Calculated properties

(101)-oriented α-cristobalite SiO₂ with a single-silanol surface concentration of 4.9 × 10¹⁴ cm⁻², C atom (in C8H24GeO2SbSi2; bonded to 3 H and O; one of 2 alike) of the adsorbed product of the step O-Ge(OMe)3* + Sb(SiMe3)3 → O-Ge(OMe)2(Sb(SiMe3)2)* + SiMe3(OMe) (earlier: Ge(OMe)4 binds at O-H and loses OMe as MeOH), coverage 0.61 × 10¹⁴ cm⁻² | r²SCAN on r²SCAN+rVV10 geometries (remark: the product may have lower forms) | Bader charge of C (ground state) 0.56 e | range of the initial-state C 1s shifts over the like atoms (highest less lowest) 0.19 eV
Ta-O bond breaking by HF₂⁻(aq) in Ta₂O₅ modeled as a TaO(OH)₂-OTaO(OH)₂ cluster, 1 M etchant, no further explicit water, pathway beginning with the metal binding the incoming group | PBE0-D3(BJ)/SMD//B3LYP-D4 (remark: this method missed its lab check; includes the metal's uptake of water; the metal may hold too few waters; with so few waters the separated reactants lie too high, so the etchant seems too reactive; forms with a further bridge, which can be much lower, were left out) | Gibbs energy of the reactant complex relative to the separated reactants (25 °C) -3.9 kJ/mol | Gibbs energy of the first transition state relative to the separated reactants (Ta-F forms and H transfer, 25 °C) 8.6 kJ/mol | Gibbs energy of the first intermediate relative to the separated reactants (with the bond whole and a new group other than water on the metal, 25 °C) -46.4 kJ/mol | Gibbs energy of the second intermediate relative to the separated reactants (with the bond whole and a new group other than water on the metal, 25 °C) -95.9 kJ/mol | Gibbs energy of the product complex relative to the separated reactants (25 °C) -56.3 kJ/mol
the aqueous cleavage of the Si-Ge bond of Si(GeH3)(SiH3)(OH)-GeH3 (a cluster model of SiGe) by OH⁻, 3 further explicit waters, etchant at 1 mol/L, an alternative to the lowest path found, direct path with no adduct | PBE0-D3(BJ)/SMD//B3LYP-D4 (remark: this method missed its lab check; ωB97M-V's barriers for Ge and SiGe are far above those from measured etch rates) | Gibbs energy barrier at 25 °C (largest rise from the reactants or any minimum reached first) 65.7 kJ/mol
(110)-oriented Si slab terminated with one H per top atom and then given 4.8 F-for-H substitutions per nm², recoil ejection of SiF from the surface, T = 0 K, supercell area 1.25 nm², one trajectory following a 9.502 eV outward normal recoil of the whole SiF species, with its Si atom 1.29 Å deeper than the topmost atom and 3 Si–Si bonds to the surface | r²SCAN molecular dynamics | gain in potential energy (at 101.49 fs) 7.24 eV
CaF₂ (calcium fluoride) (Fm3̄m), Vac_Ca center, net spin moment: 1 μB for charge -1, 0 μB for charge -2 | HISS (remark: this method missed its lab check) | transition level above valence band (-1/-2) 2.39 eV | transition level below conduction band (-1/-2) 8.21 eV
clean Ru(0001), ordered monolayer of the carboxylic acid C7HF5O2 (R-COOH → RCOO* + ½ H2, R = pentafluorophenyl) | r²SCAN+rVV10 on rev-vdW-DF2 geometries (remark: not checked against measurements; a small difference, which magnifies errors) | reaction energy per added molecule (on going from 2.65 to 3.17 per nm², negative if favourable) -2.7 eV | reaction energy per added molecule (on going from 3.17 to 3.97 per nm², negative if favourable) -2.4 eV
first transition state in the aqueous cleavage of the Si-O bond of Si(CH2CH2CF3)(CH3)2-OSiH3 (a cluster model of a silylated oxide or low-k film) by HF, 3 further explicit waters, etchant at 1 mol/L, associative path; at this point: Si-F forms and 2 H transfers | B3LYP-D4/C-PCM | Si-O distance (bond to the leaving group) 1.824 Å | magnitude of the imaginary frequency 336 cm-1 | Si-F distance (forming bond) 1.996 Å | angle between the forming bond and the bond to the leaving group 171 degrees
fourth transition state in the aqueous cleavage of the Si-N bond of Si(NH2)3-NHBH2 (a cluster model of SiBN) by water (helped by H3PO4), 3 further explicit waters, etchant at 1 mol/L, associative path; at this point: Si-O forms and H transfer | B3LYP-D4/C-PCM | Si-N distance (bond to the leaving group) 1.736 Å | magnitude of the imaginary frequency 106 cm-1 | Si-O distance (forming bond) 2.899 Å | angle between the forming bond and the bond to the leaving group 168 degrees
bare TiSi₂ (001) substrate (C54 phase), C atom (in C9H17N2Zr; bonded to H, 2 C and Zr; one of 5 alike) of reacted ZrCp(NMe2)3 (split into C9H17N2Zr (on Si and Ti) and C2H6N (on Ti)), coverage 0.64 × 10¹⁴ cm⁻² | RPBE ΔSCF on r²SCAN+rVV10 geometries (remark: its lab check passed, but had no case like this; the thin slab distorts; the surface is metastable, as it has a lower form; other products may be lower; a charge-transfer final state, so the main line may lie higher) | core-level C 1s binding energy (from the Fermi level, calibrated to one measured line) 284.84 eV
2H-MoSe₂ (space group P63/mmc) with Mn replacing 4.17% of the Mo atoms (6.7×10²⁰ cm⁻³), layered bulk, q = 0 dopants in a periodic supercell, cell fixed at the host r2SCAN+rVV10 lattice, dopant site mm2, spin-orbit coupling not included | LAK on r²SCAN+rVV10 geometries (remark: not checked against measurements; another form is close in energy, and other methods may prefer it) | shift on doping of the lowest level into which the conduction band edge splits (majority spin) -0.371 eV | spectral weight of the lowest level into which the conduction band edge splits (majority spin) 12 % | shift on doping of the second-lowest level into which the conduction band edge splits (majority spin) 0.004 eV | spectral weight of the second-lowest level into which the conduction band edge splits (majority spin) 35 % | shift on doping of the third-lowest level into which the conduction band edge splits (majority spin) 0.063 eV | spectral weight of the third-lowest level into which the conduction band edge splits (majority spin) 14 %
amorphous Ga-Zn-O with Ga:Zn = 2:1, O atom (bonded to 1 Ga and 3 Zn; 2.74 Å from the defect) at an O vacancy holding two H (charge 0; as two H on metals; the missing O was bonded to 2 Ga and 2 Zn; nearest metals Ga at 2.2 Å, Ga at 2.4 Å, Zn at 2.5 Å, Zn at 2.6 Å and Ga at 3.6 Å) | r²SCAN (remark: not checked against measurements; a learned potential made the glass; with the core hole its sign may differ) | initial-state O 1s binding-energy shift (relative to its element's mean in the defect-free film) 0.11 eV | initial-state O 1s binding-energy shift (relative to the same atom without the defect) -0.02 eV
bond scission in (CH₃)₂NNH₂* to give N(CH₃)₂* and NH₂* on Ir(111) with a pre-existing CH₂CHCH₂ adlayer of density 2.9 nm⁻², cell cross-section 1.03 nm^2 | harmonic transition-state theory on r²SCAN+rVV10//rev-vdW-DF2 (remark: the same calculation in rev-vdW-DF2 missed its lab check on clean surfaces' barriers; the layer rearranges into a higher form than its reference, and a lower one may exist; may be too fast, as any rise to the separated fragments isn't counted) | log10 of the forward rate constant in s⁻¹ (200 °C) 10.5 | log10 of the forward rate constant in s⁻¹ (300 °C) 10.9 | log10 of the forward rate constant in s⁻¹ (400 °C) 11.2
shorted metal-ferroelectric-metal structure of Pca2_1 Hf₀.₅Zr₀.₅O₂(001) with Mo(110) as top and bottom electrodes, 8 cation planes thick, ordered alloy, bcc Mo strained to fit the film, abrupt single-domain model, polarization counted from cubic fluorite, with Sc in place of all the outermost cations and 1/2 O removed for each outermost cation at its top interface, at the top electrode | r²SCAN+rVV10 (remark: this method missed its lab check; includes any change in the interface's bonding) | change in the electron barrier on polarization switching (pointing away from the electrode minus toward it) 1.74 eV | effective screening length 0.178 Å
GaAs (gallium arsenide) (F4̄3m), pure shear stress on the (111) plane in the [11̄0] direction | r²SCAN | distance between the Ga-As neighbours that the load stretches most (at 0% shear strain) 2.455 Å | distance between the Ga-As neighbours that the load stretches most (at 1.4% shear strain) 2.455 Å | distance between the Ga-As neighbours that the load stretches most (at 3.5% shear strain) 2.457 Å | distance between the Ga-As neighbours that the load stretches most (at 7% shear strain) 2.461 Å | distance between the Ga-As neighbours that the load stretches most (at 10.5% shear strain) 2.467 Å | distance between the Ga-As neighbours that the load stretches most (at 14% shear strain) 2.477 Å
the first transition state in the aqueous cleavage of the Si-N bond of Si(NH2)(OH)2-NH2 (a cluster model of silicon nitride) by H2PO4⁻, 3 further explicit waters, etchant at 1 mol/L, associative path; at this point: Si-O forms | B3LYP-D4/C-PCM | Si-N distance (bond to the leaving group) 1.880 Å | magnitude of the imaginary frequency 47 cm-1 | Si-O distance (forming bond) 2.427 Å | angle between the forming bond and the bond to the leaving group 178 degrees
the reaction HCHO* → HCO* + H* on Rh(111) precovered with 11.9 F per nm², 1.01 nm² cell | harmonic transition-state theory on optB88-vdW//rev-vdW-DF2 (remark: the same calculation in rev-vdW-DF2 missed its lab check on clean surfaces' barriers; the barrier may be too high, as the path starts above the reactants' lowest state; only an estimate, as no saddle converged) | log10 of the forward rate constant in s⁻¹ (200 °C) -1.4 | log10 of the forward rate constant in s⁻¹ (300 °C) 1.2 | log10 of the forward rate constant in s⁻¹ (400 °C) 3.0